First-principles data

We ran r2SCAN on Ta16CuGe4C8Se8 (R3m) and found that its ΔE_f is -0.69 eV/atom.

We ran r²SCAN-L on orthorhombic ZnZr4N5 (#25) and found that its ΔE_f is -1.41 eV/atom.

When Pt2Nb4N3 (P-3m1) is calculated with r2SCAN, the ΔE_f is -0.93 eV/atom.

We ran r2SCAN on hexagonal Hf2WC3 (#194) and found that its ΔE_f is -0.78 eV/atom.